According to r2SCAN+rVV10, TiP2O6S [Fdd2, #43] has a B0 of 73 GPa.